{"formula": "ScHfCu6", "sg": "Pmm2", "xc": "r2SCAN", "atomic volume [Å³/atom]": 13.9}
{"formula": "Rb3Dy3HfSe8", "sg": "R-3m", "xc": "r2SCAN+rVV10", "atomic volume [Å³/atom]": 30.9}
{"formula": "SrNi2Zn", "sg": "R-3m", "xc": "r2SCAN", "imaginary part of the interband dielectric function at 0.5 eV": 23, "imaginary part of the interband dielectric function at 0.75 eV": 22, "imaginary part of the interband dielectric function at 1 eV": 19, "imaginary part of the interband dielectric function at 1.25 eV": 14, "imaginary part of the interband dielectric function at 1.5 eV": 16, "imaginary part of the interband dielectric function at 2 eV": 13}
{"formula": "YRhGa", "sg": "Pnma", "xc": "r2SCAN", "shortest Rh–Ga bond length [Å]": 2.55, "shortest Y–Rh bond length [Å]": 2.93}
{"formula": "LaPd3O4", "sg": "Pm-3n", "xc": "r2SCAN", "shortest Pd–O bond length [Å]": 2.09, "shortest La–O bond length [Å]": 2.56}
{"formula": "Hf2TiNi3PdAs4", "sg": "Pm", "xc": "r2SCAN", "N_5d(E_F) of Hf in states/(eV·Hf atom)": 0.20, "N_3d(E_F) of Ti in states/(eV·Ti atom)": 0.48, "N_3d(E_F) of Ni in states/(eV·Ni atom)": 0.17, "N_4d(E_F) of Pd in states/(eV·Pd atom)": 0.071, "N_4s(E_F) of As in states/(eV·As atom)": 0.006, "N_4p(E_F) of As in states/(eV·As atom)": 0.064}
{"formula": "antiperovskite Ca3SnO", "sg": "Pm-3m", "xc": "r2SCAN", "V_zz at the Ca nucleus [×10²¹ V/m²]": -3.03, "EFG asymmetry (Ca)": 0.00, "magnitude of C_Q(Ca) [MHz]": 2.99, "highest zero-field quadrupole resonance frequency of the Ca nuclei [MHz]": 0.641, "V_zz at the Sn nucleus [×10²¹ V/m²]": 0.00, "V_zz at the O nucleus [×10²¹ V/m²]": 0.00}
{"formula": "Sc4HfZr", "sg": "C2/c", "xc": "r2SCAN", "theoretical band gap with SOC [eV]": 0.00}